With transition-state theory on HSE06-D3(BJ)//r2SCAN+rVV10, we obtain for the reaction AlMe3 → AlMe2* + Me* (dissociative adsorption) on clean (001) facet of monoclinic WO3 (1.08 nm² cell) (remark: r2SCAN+rVV10 missed its lab check on barriers; charge probably enters the slab's conduction band, so it's sensitive to the k-mesh and method) a log10 k (s⁻¹) for barrier crossing from the adsorbed state, 100 °C of 0.6, a log10 k (s⁻¹) for barrier crossing from the adsorbed state, 200 °C of 2.9, a log10 k (s⁻¹) for barrier crossing from the adsorbed state, 300 °C of 4.3 and a log10 k (s⁻¹) for barrier crossing from the adsorbed state, 400 °C of 5.3.

Calculations on the reaction F* + H* → HF(g) (recombinative desorption) at an adatom and the nearest rest atom (Si-F and Ge-H) on otherwise clean Si(111)-2x2 adatom structure (1.54 nm² cell) with transition-state theory on r2SCAN+rVV10 (remark: this method missed its lab check on barriers) yield a log₁₀ of the first-order rate constant for barrier crossing at 400 °C, in s⁻¹ of -5.0, a log₁₀ of the first-order rate constant for barrier crossing at 600 °C, in s⁻¹ of -0.8, a log₁₀ of the first-order rate constant for barrier crossing at 800 °C, in s⁻¹ of 1.9 and a log₁₀ of the first-order rate constant for barrier crossing at 1000 °C, in s⁻¹ of 3.7.

Calculations on the reaction (O)2GaMe* + H2O → (O)2Ga(OH)* + CH4 (co-reactant's ligand exchange; following O-H* + GaMe3 → O-GaMe2* + CH4 and then O-H* + O-GaMe2* → (O)2GaMe* + CH4; the grafted Ga is bonded to two O of the surface) on amorphous SiO2 with 4.1 × 10¹⁴ OH groups/cm² (1.45 nm² cell) with transition-state theory on RPBE//r2SCAN+rVV10 (remark: r2SCAN+rVV10 missed its lab check on barriers; one patch of a glass that a learned potential made) yield a log10 k for the surface reaction of the adsorbed reactant (k in s⁻¹, 400 °C) of 1.2.

Calculations on the etch step *Ga + *NH2 + HCl(g) + H2O(g) → *Ga-Cl + H2O(g) + NH3(g) (HCl turning NH2 into NH3, with H2O as the proton's relay) on GaN(0001) with a mixed termination of 75% Ga–NH2 and 25% Ga–NH3 (1.05 nm² cell) with transition-state theory on HSE06-D3(BJ)//r2SCAN+rVV10 (remark: not checked against measurements; the polar slab has an unscreened field; the saddle may be that of another motion) yield a base-10 logarithm of the forward rate constant in s⁻¹ at 25 °C, with an intermediate as the initial state of -5.2, a base-10 logarithm of the forward rate constant in s⁻¹ at 250 °C, with an intermediate as the initial state of 3.5 and a base-10 logarithm of the forward rate constant in s⁻¹ at 600 °C, with an intermediate as the initial state of 8.3.

Calculations on the reaction PH2C(CH3)3(g) → PHC(CH3)3* + H* (dissociative adsorption) at neighbouring atoms of two dimers in one row (bare Si and bare Si) on clean (001) surface of silicon with 2×1 periodicity (2.36 nm² cell) with transition-state theory on r2SCAN+rVV10 (remark: this method missed its lab check on barriers; the path was followed in a higher electronic state) yield a log10 k (s⁻¹) for barrier crossing from the adsorbed state, 400 °C of 8.7, a log10 k (s⁻¹) for barrier crossing from the adsorbed state, 600 °C of 9.7, a log10 k (s⁻¹) for barrier crossing from the adsorbed state, 800 °C of 10.4 and a log10 k (s⁻¹) for barrier crossing from the adsorbed state, 1000 °C of 10.8.

With transition-state theory on HSE06-D3(BJ)//r2SCAN+rVV10, we obtain for the etch step (*Ge)GeCl3 + Br(g) → *Ge• + GeBrCl3(g) (Br• breaking the last Ge-Ge back bond; once the site has reacted with 2 Cl2) on (2×1)-reconstructed Ge(100) carrying one Cl on every dimer atom (1.28 nm² cell) (remark: this method missed its lab check on barriers; includes the strain of a crowded layer; semilocal DFT tends to lower or remove radicals' barriers) a log10 k (k in s⁻¹) at 25 °C, starting from the adsorbed state of 3.0, a log10 k (k in s⁻¹) at 250 °C, starting from the adsorbed state of 7.1 and a log10 k (k in s⁻¹) at 600 °C, starting from the adsorbed state of 9.2.

Calculations on the etch step (*N)2(*NH)Si(NH2) + HF(g) + MeOH(g) → (*N)2(*NH)SiF + CH3OH(g) + NH3(g) (HF replacing NH2, with MeOH as the proton's relay) on β-Si3N4(0001) with 6.0 NH2 and 6.0 NH per nm² (1.50 nm² cell) with transition-state theory on HSE06-D3(BJ)//r2SCAN+rVV10 (remark: r2SCAN+rVV10 missed its lab check on barriers; other bonds change too) yield a log10 k (k in s⁻¹) at 25 °C, starting from the adsorbed state of -10.0, a log10 k (k in s⁻¹) at 250 °C, starting from the adsorbed state of -0.1 and a log10 k (k in s⁻¹) at 600 °C, starting from the adsorbed state of 5.3.

Calculations on the etch step *TiBr3 + *Br → TiBr4(g) (the Ti is an adatom, and takes Br from the terrace) on Ti(0001) with 3.4 Br per nm² on its terrace (1.19 nm² cell) with transition-state theory on rev-vdW-DF2//r2SCAN+rVV10 (remark: not checked against measurements; its electronic state is in doubt; r2SCAN+rVV10's magnetism here may be an artefact; the products lie above the transition state; the saddle may be that of another motion) yield a base-10 logarithm of the forward rate constant in s⁻¹ at 25 °C, with an intermediate as the initial state of 6.4, a base-10 logarithm of the forward rate constant in s⁻¹ at 250 °C, with an intermediate as the initial state of 8.9 and a base-10 logarithm of the forward rate constant in s⁻¹ at 600 °C, with an intermediate as the initial state of 10.3.

Calculations on the etch step *Al + *OH + HF(g) + HF(g) → *Al-F + HF(g) + H2O(g) (HF turning OH into H2O, with a second HF as the proton's relay) on AlN(10-10) facet whose top Al atoms each carry one OH and whose top N atoms each carry one H (0.93 nm² cell) with transition-state theory on r2SCAN+rVV10 (remark: not checked against measurements; the products lie above the transition state; the surface is metastable, as it has a lower form) yield a log₁₀ of the surface reaction rate constant k (s⁻¹) from the adsorbed state at 25 °C of 5.3, a log₁₀ of the surface reaction rate constant k (s⁻¹) from the adsorbed state at 250 °C of 8.2 and a log₁₀ of the surface reaction rate constant k (s⁻¹) from the adsorbed state at 600 °C of 9.6.

Calculations on the reaction Ti(NMe2)3* → Ti(NMe2)2* + NMe2* (further dissociation; following Ti(NMe2)4 → Ti(NMe2)3* + NMe2*; the grafted Ti is bonded to four W of the surface) on bare W(110) facet (1.13 nm² cell) with transition-state theory on r2SCAN+rVV10 (remark: not checked against measurements) yield a log₁₀ of the first-order rate constant for barrier crossing at 100 °C, in s⁻¹ of 7.9, a log₁₀ of the first-order rate constant for barrier crossing at 200 °C, in s⁻¹ of 9.0, a log₁₀ of the first-order rate constant for barrier crossing at 300 °C, in s⁻¹ of 9.6 and a log₁₀ of the first-order rate constant for barrier crossing at 400 °C, in s⁻¹ of 10.1.

With transition-state theory on HSE06-D3(BJ)//r2SCAN+rVV10 with a ωB97M-V cluster correction, we obtain for the reaction Br* + H* → HBr(g) (recombinative desorption) at neighbouring atoms of two dimers in one row (Ge-Br and Sn-H) on Ge(001)-(2×1):H surface, apart from the reacting sites (2.56 nm² cell) (remark: r2SCAN+rVV10 missed its lab check on barriers; the products lie above the transition state; the saddle may be that of another motion) a log₁₀ of the first-order rate constant for barrier crossing at 300 °C, in s⁻¹ of -2.1, a log₁₀ of the first-order rate constant for barrier crossing at 400 °C, in s⁻¹ of 0.3 and a log₁₀ of the first-order rate constant for barrier crossing at 500 °C, in s⁻¹ of 2.1.

With transition-state theory on HSE06-D3(BJ)//r2SCAN+rVV10, we obtain for the reaction O-H* + AlMe2(OiPr) → O-AlMe(OiPr)* + CH4 (first ligand exchange) on a-Ta2O5 surface, OH coverage 4.7 nm⁻² (1.27 nm² cell) (remark: r2SCAN+rVV10 missed its lab check on barriers; one patch of a glass that a learned potential made) a log10 k (s⁻¹) for barrier crossing from the adsorbed state, 100 °C of 3.7, a log10 k (s⁻¹) for barrier crossing from the adsorbed state, 200 °C of 5.4, a log10 k (s⁻¹) for barrier crossing from the adsorbed state, 300 °C of 6.5 and a log10 k (s⁻¹) for barrier crossing from the adsorbed state, 400 °C of 7.2.

Calculations on the reaction O-H* + O-Ta(NMe2)4* → (O)2Ta(NMe2)3* + HNMe2 (later ligand exchange; following O-H* + Ta(NMe2)5 → O-Ta(NMe2)4* + HNMe2; the grafted Ta is bonded to one O of the surface) on hydroxylated α-Al2O3(0001), with 15.3 bridging OH per nm² (1.37 nm² cell) with transition-state theory on rev-vdW-DF2//r2SCAN+rVV10 (remark: r2SCAN+rVV10 missed its lab check on barriers; a lower path may exist) yield a base-10 logarithm of the rate constant in s⁻¹ for crossing the activation barrier at 100 °C of 6.4, a base-10 logarithm of the rate constant in s⁻¹ for crossing the activation barrier at 200 °C of 7.8, a base-10 logarithm of the rate constant in s⁻¹ for crossing the activation barrier at 300 °C of 8.7 and a base-10 logarithm of the rate constant in s⁻¹ for crossing the activation barrier at 400 °C of 9.4.

With transition-state theory on rev-vdW-DF2//r2SCAN+rVV10, we obtain for the reaction O-H* + Ga(NMe2)3 → O-Ga(NMe2)2* + HNMe2 (first ligand exchange) on hydroxylated m-HfO2(-111) (2.3 terminal OH nm⁻², 2.3 bridging OH nm⁻²) (1.31 nm² cell) (remark: r2SCAN+rVV10 missed its lab check on barriers; the reference surface relaxed to a lower form; the surface rearranged as it relaxed) a log10 k (s⁻¹) for barrier crossing from the adsorbed state, 100 °C of 8.7, a log10 k (s⁻¹) for barrier crossing from the adsorbed state, 200 °C of 9.7, a log10 k (s⁻¹) for barrier crossing from the adsorbed state, 300 °C of 10.4 and a log10 k (s⁻¹) for barrier crossing from the adsorbed state, 400 °C of 10.9.

Calculations on the reaction O-GaCl2* + H2O → O-GaCl(OH)* + HCl (co-reactant's ligand exchange; following O-H* + GaCl3 → O-GaCl2* + HCl; the grafted Ga is bonded to one O and one OH of the surface) on hydroxylated rutile SnO2(110), with 4.7 terminal OH and 4.7 bridging OH per nm² (1.29 nm² cell) with transition-state theory on RPBE//r2SCAN+rVV10 (remark: r2SCAN+rVV10 missed its lab check on barriers; sensitive to the slab's thickness) yield a log10 k (s⁻¹) for barrier crossing from the adsorbed state, 300 °C of 5.5 and a log10 k (s⁻¹) for barrier crossing from the adsorbed state, 400 °C of 6.6.

Calculations on the reaction SH* → S* + H* (decomposition of an adsorbed fragment; the group's H moves to a surface As atom that is bonded to its site) at two bonded surface atoms (Ga-SH and As-H) on GaAs (110) surface, otherwise clean (1.35 nm² cell) with transition-state theory on RPBE//r2SCAN+rVV10 (remark: r2SCAN+rVV10 missed its lab check on barriers) yield a log₁₀ of the first-order rate constant for barrier crossing at 400 °C, in s⁻¹ of -0.9, a log₁₀ of the first-order rate constant for barrier crossing at 550 °C, in s⁻¹ of 1.5 and a log₁₀ of the first-order rate constant for barrier crossing at 700 °C, in s⁻¹ of 3.3.

With transition-state theory on rev-vdW-DF2//r2SCAN+rVV10, we obtain for the reaction H* + H* → H2(g) (recombinative desorption) at two bonded surface atoms (In-H and N-H) on otherwise clean InN(10-10) (1.61 nm² cell) (remark: r2SCAN+rVV10 missed its lab check on barriers) a log₁₀ of the first-order rate constant for barrier crossing at 400 °C, in s⁻¹ of -3.2, a log₁₀ of the first-order rate constant for barrier crossing at 550 °C, in s⁻¹ of -0.2 and a log₁₀ of the first-order rate constant for barrier crossing at 700 °C, in s⁻¹ of 1.9.

Calculations on the ligand transfer F* + B(CH3)3 → CH3* + BF(CH3)2, which hands CH3 to a top Al atom (originally bonded to 4 F and 2 O) on amorphous AlOF (a-AlOF) (1.39 nm² cell) with transition-state theory on r2SCAN+rVV10 (remark: this method missed its lab check on barriers; one site of one small amorphous model; the starting site has a lower form) yield a log10 k (k in s⁻¹) at 150 °C, starting from the adsorbed state of -5.5, a log10 k (k in s⁻¹) at 250 °C, starting from the adsorbed state of -2.2 and a log10 k (k in s⁻¹) at 350 °C, starting from the adsorbed state of 0.1.

With transition-state theory on rev-vdW-DF2//r2SCAN+rVV10, we obtain for the ligand transfer F* + AlCl(CH3)2 → Cl* + AlF(CH3)2, which hands Cl to a top Hf atom (originally bonded to 6 F) on HfF4(-111) (1.78 nm² cell) (remark: r2SCAN+rVV10 missed its lab check on barriers; a higher saddle may lie on the way; a lower path may exist; the products lie above the transition state) a log10 k (k in s⁻¹) at 150 °C, starting from the adsorbed state of 10.0, a log10 k (k in s⁻¹) at 250 °C, starting from the adsorbed state of 10.4 and a log10 k (k in s⁻¹) at 350 °C, starting from the adsorbed state of 10.7.

With transition-state theory on r2SCAN+rVV10, we obtain for the reaction H* + H* → H2(g) (recombinative desorption) at two bonded surface atoms (Ga-H and P-H) on GaAs (110) surface, otherwise clean (1.35 nm² cell) (remark: this method missed its lab check on barriers; a higher saddle may lie on the way) a log₁₀ of the first-order rate constant for barrier crossing at 400 °C, in s⁻¹ of 1.1, a log₁₀ of the first-order rate constant for barrier crossing at 550 °C, in s⁻¹ of 3.3 and a log₁₀ of the first-order rate constant for barrier crossing at 700 °C, in s⁻¹ of 4.9.

Calculations on the reaction NH3 → NH2* + H* (dissociative adsorption) on bare Cu(100) (1.01 nm² cell) with transition-state theory on rev-vdW-DF2//r2SCAN+rVV10 (remark: r2SCAN+rVV10 missed its lab check on barriers) yield a log10 k (s⁻¹) for barrier crossing from the adsorbed state, 300 °C of 1.2 and a log10 k (s⁻¹) for barrier crossing from the adsorbed state, 400 °C of 2.8.

Calculations on the reaction CH3* → CH2* + H* (decomposition of an adsorbed fragment; the group's H moves to a surface C atom that is bonded to its site) at two bonded surface atoms (C-CH3 and bare C) on otherwise H-covered diamond(110) (1.07 nm² cell) with transition-state theory on rev-vdW-DF2//r2SCAN+rVV10 (remark: r2SCAN+rVV10 missed its lab check on barriers) yield a base-10 logarithm of the rate constant in s⁻¹ for crossing the activation barrier at 700 °C of 5.7, a base-10 logarithm of the rate constant in s⁻¹ for crossing the activation barrier at 900 °C of 7.0 and a base-10 logarithm of the rate constant in s⁻¹ for crossing the activation barrier at 1100 °C of 7.9.

Calculations on the etch step *GaF2 + HF(g) → *GaF2-F + H (on 1 P), where F is shared with Ga (HF splitting its H-F bond; once the site has reacted with 2 HF) on unpassivated GaP(110) surface (1.25 nm² cell) with transition-state theory on RPBE//r2SCAN+rVV10 (remark: not checked against measurements; a barrierless path may exist) yield a base-10 logarithm of the forward rate constant in s⁻¹ at 25 °C, with an intermediate as the initial state of 1.8, a base-10 logarithm of the forward rate constant in s⁻¹ at 250 °C, with an intermediate as the initial state of 6.4 and a base-10 logarithm of the forward rate constant in s⁻¹ at 600 °C, with an intermediate as the initial state of 8.8.

Calculations on the etch step *OH + *OH → *O + H2O(g) (H2O forming from OH and a neighbouring OH; once the site has reacted with 2 HF) on unpassivated IrO2(110) surface (1.20 nm² cell) with transition-state theory on r2SCAN+rVV10 (remark: not checked against measurements; the initial surface may have a lower form; the products lie above the transition state) yield a log10 of the barrier-crossing rate constant in s⁻¹ at 25 °C of -29.4, a log10 of the barrier-crossing rate constant in s⁻¹ at 250 °C of -10.7 and a log10 of the barrier-crossing rate constant in s⁻¹ at 600 °C of -0.8.

Calculations on the ligand transfer F* + NbCl5 → Cl* + NbFCl4, which hands Cl to the added Zr atom (originally bonded to 6 F) on β-ZrF4(100) carrying one extra ZrF4 formula unit (1.54 nm² cell) with transition-state theory on r2SCAN+rVV10 (remark: this method missed its lab check on barriers; a higher saddle may lie on the way; a lower path may exist; the products lie above the transition state) yield a log10 k (k in s⁻¹) at 150 °C, starting from the adsorbed state of 7.7, a log10 k (k in s⁻¹) at 250 °C, starting from the adsorbed state of 8.7 and a log10 k (k in s⁻¹) at 350 °C, starting from the adsorbed state of 9.3.

With transition-state theory on r2SCAN+rVV10, we obtain for the reaction TiCl4 → TiCl3* + Cl* (dissociative adsorption) on bare Co(0001) facet (0.84 nm² cell) (remark: this method missed its lab check on barriers) a log10 k (s⁻¹) for barrier crossing from the adsorbed state, 100 °C of 10.2, a log10 k (s⁻¹) for barrier crossing from the adsorbed state, 200 °C of 10.8, a log10 k (s⁻¹) for barrier crossing from the adsorbed state, 300 °C of 11.1 and a log10 k (s⁻¹) for barrier crossing from the adsorbed state, 400 °C of 11.4.

With transition-state theory on r2SCAN+rVV10, we obtain for the reaction AlMe2* → AlMe* + Me* (further dissociation; following AlMe3 → AlMe2* + Me*; the grafted Al is bonded to four Ta of the surface) on bare Ta(110) (1.23 nm² cell) (remark: not checked against measurements) a log₁₀ of the first-order rate constant for crossing the barrier from the start of the path, in s⁻¹, at 100 °C of 12.0.